PBEsol+SOC gives Mo2TiS3Se3 (R3) (on the lattice of Zr2TiS3Se3) a largest spin moment on one atom of 0.989 μB and a largest orbital moment on one atom, in size of 0.045 μB.

revM06 predicts that Ca3ZnN2O (No. 123) has a calculated smallest direct gap of 3.649 eV.

LAK gives TlBiF6 (No. 166) a calculated smallest direct gap of 2.579 eV.

PBEsol gives AgIr2CuAl4 (No. 99) (remark: without LO-TO splitting) a top optical phonon of 411 cm-1.

r²SCAN predicts that MgNi3S4 (No. 215) has a volume of 17 Å³/atom.

PBEsol predicts that PtRh2Zn (No. 65) has a volume of 14 Å³/atom.

OFR2 gives Sc6Pd3LiAg2 (No. 71) (remark: doubtful: it includes the strain energy of another functional's geometry) an energy of formation of -0.5 eV/atom.

LAK predicts that TaNbWMo3 (No. 6) has a density of states within about 0.2 eV of the Fermi level of 0.461 states/eV per atom.

HSE06+D3(BJ) gives HfSeTe (No. 156) a volume of 26 Å³/atom.

PET-OMat-S (machine-learned potential) gives A15 V3Sb a lowest optical phonon at the zone centre (negative if imaginary) of 106.6 cm⁻¹.

PBEsol gives Na2HgSnSe3S (No. 1) a longitudinal speed of sound in a polycrystal of 2.720 km/s, a transverse speed of sound in a polycrystal of 1.180 km/s and an elastic Debye temperature of 128.6 K.

r²SCAN predicts that Au2PdInSb (No. 156) has a volume of 22 Å³/atom.